formula & space group & functional & result \\
\hline
triclinic Rb$_{2}$Co(H$_{2}$P$_{2}$O$_{7}$)$_{2}$·2H$_{2}$O & P-1, triclinic & r²SCAN+U & electron density-of-states effective mass 17 m_e; effective density of states in the conduction band at 300 K 1.7e+21 cm^-3; gap to the next-higher conduction band in the same spin channel 0.90 eV; opposite-spin CB edge relative to the overall CB minimum 0.87 eV; valence band DOS mass 17 m_e; effective valence band density of states (300 K) 1.7e+21 cm^-3 \\
cubic Gd$_{2}$CdS$_{4}$ & Fd-3m, cubic & r²SCAN+rVV10 & electron density-of-states effective mass 0.27 m_e; effective density of states in the conduction band at 300 K 3.6e+18 cm^-3; gap to the next-higher conduction band in the same spin channel 1.11 eV; hole effective mass 1.2 m_e; valence band DOS mass 2.6 m_e; effective valence band density of states (300 K) 1e+20 cm^-3 \\
monoclinic C$_{10}$H$_{10}$MnN$_{4}$O$_{10}$ & P2$_{1}$/c, monoclinic & r²SCAN+rVV10 & electron density-of-states effective mass 6.9 m_e; effective density of states in the conduction band at 300 K 4.5e+20 cm^-3; gap to the next-higher conduction band in the same spin channel 0.00 eV; opposite-spin CB edge relative to the overall CB minimum 0.01 eV; valence band DOS mass 18 m_e; effective valence band density of states (300 K) 2e+21 cm^-3 \\
orthorhombic Na$_{4}$LiFeF$_{8}$ & Cmmm, orthorhombic & r²SCAN+U & electron density-of-states effective mass 36 m_e; effective density of states in the conduction band at 300 K 5.4e+21 cm^-3; gap to the next-higher conduction band in the same spin channel 0.01 eV; opposite-spin CB edge relative to the overall CB minimum 2.79 eV; hole effective mass 12 m_e; valence band DOS mass 9.4 m_e \\
KNaNbBr6 & P-31c & r²SCAN+rVV10 & electron density-of-states effective mass 2.0 m_e; effective density of states in the conduction band at 300 K 6.8e+19 cm^-3; gap to the next-higher conduction band in the same spin channel 0.00 eV; opposite-spin CB edge relative to the overall CB minimum 0.48 eV; hole effective mass 4.2 m_e; valence band DOS mass 2.2 m_e \\
orthorhombic Rb$_{2}$Si$_{3}$B$_{2}$O$_{10}$ & Fdd2, orthorhombic & r2SCAN meta-GGA & electron density-of-states effective mass 0.49 m_e; effective density of states in the conduction band at 300 K 8.6e+18 cm^-3; gap to the next-higher conduction band 1.56 eV; hole effective mass 11 m_e; valence band DOS mass 6.9 m_e; effective valence band density of states (300 K) 4.5e+20 cm^-3 \\
dissakisite-(La) (CaLaMgAl$_{2}$Si$_{3}$O$_{12}$(OH)) & - & r2SCAN meta-GGA & electron density-of-states effective mass 28 m_e; effective density of states in the conduction band at 300 K 3.8e+21 cm^-3; gap to the next-higher conduction band 0.00 eV; hole effective mass 15 m_e; valence band DOS mass 14 m_e; effective valence band density of states (300 K) 1.3e+21 cm^-3 \\
LiPb2NpTe4 & P2/m & r²SCAN+rVV10 & electron density-of-states effective mass 0.75 m_e; effective density of states in the conduction band at 300 K 1.6e+19 cm^-3; gap to the next-higher conduction band in the same spin channel 0.21 eV; opposite-spin CB edge relative to the overall CB minimum 0.53 eV; hole effective mass 0.37 m_e; valence band DOS mass 0.69 m_e \\